DFT results

orthorhombic silicon diselenide, +1.5% equibiaxial strain in (001); r²SCAN+D3(BJ); calculated smallest valence-to-conduction band gap at the same k-point: 2.338 eV
rhombohedral BiIn3O6 (R3, #146), +1.2% equibiaxial strain in (11-20); PW91; calculated smallest valence-to-conduction band gap at the same k-point: 2.300 eV
rhombohedral BaTiO3 (R3m), +1% uniaxial strain along [0001]; HSE06; calculated smallest valence-to-conduction band gap at the same k-point: 4.569 eV [experiment: unstrained BaTiO3 (P4mm): smallest direct gap 3.05 eV (298 K, optical absorption)]
BAl2AsSb2 (P3m1); GW (G0W0 from PBE); calculated smallest valence-to-conduction band gap at the same k-point: 0.571 eV
tetragonal Ca2ScNbO6 (P4/mmm, #123); HSE06; calculated smallest valence-to-conduction band gap at the same k-point: 2.660 eV
hexagonal InScO3 (P63/mmc, #194); GW (G0W0 from PBE); calculated smallest valence-to-conduction band gap at the same k-point: 3.351 eV
ilmenite-type MgSnO3 (R-3); r²SCAN+D3(BJ); calculated smallest valence-to-conduction band gap at the same k-point: 3.793 eV
trigonal Mo2SSeTe2 (P3m1, #156); r²SCAN+rVV10; calculated smallest valence-to-conduction band gap at the same k-point: 1.038 eV